Calculated properties

Crystal	System	Method	Remark	Result
vacuum-separated HfO$_2$ (112) slab containing 8 cation planes and constructed from the tetragonal structure (space group P42/nmc)	clean slab, indexed to a 3.6 × 3.6 × 5.2 Å bulk cell	HSE06 on r²SCAN+rVV10 geometries	not checked against measurements; it may have no barrier to the lower form; only metastable; the k-mesh can miss a band edge	surface ionization potential on the side where the vacuum level lies higher 6.28 eV; E$_{vac}$ − E$_{VBM}$ at the surface with the lower E$_{vac}$ 6.25 eV; E$_{vac}$ − E$_{CBM}$ at the surface with the higher vacuum level 1.34 eV; E$_{vac}$ − E$_{CBM}$ on the side where the vacuum level is lower 1.32 eV; theoretical band gap (counting any surface states) 4.94 eV
isolated slab with 5 metal-atom layers built from bulk Fm-3m ZrO$_2$ in the (111) orientation	at -1.5% biaxial strain, bare, held to its symmetry	one-shot HSE06 on r²SCAN+rVV10 orbitals and geometries	not checked against measurements; keeps its phase only while its symmetry is held; the k-mesh can miss a band edge	IP (average of both sides) 8.08 eV; EA (average of both surfaces) 2.78 eV; theoretical band gap (counting any surface states) 5.29 eV
a free-standing (011) film of 8 cation layers cut from monoclinic (P21/c) Hf0.5Zr0.5O2	Hf and Zr in alternate planes, with 1 × (O replaced by NH) on each face per 38 Å² cell	HSE06 on r²SCAN+rVV10 geometries	not checked against measurements; sensitive to the arrangement of H; the k-mesh can miss a band edge	surface ionization potential on the side where the vacuum level lies higher 6.72 eV; E$_{vac}$ − E$_{VBM}$ at the surface with the lower E$_{vac}$ 6.66 eV; E$_{vac}$ − E$_{CBM}$ at the surface with the higher vacuum level 1.63 eV; E$_{vac}$ − E$_{CBM}$ on the side where the vacuum level is lower 1.58 eV; theoretical band gap (counting any surface states) 5.09 eV
unsupported 2-cation-layer slab model of the rutile (P42/mnm) TiO$_2$ (110) surface	without adsorbed species	HSE06 on r²SCAN+rVV10 geometries	this method missed its lab check; the k-mesh can miss a band edge	mean bulk-based ionization potential (IP) of the top and bottom surfaces 7.82 eV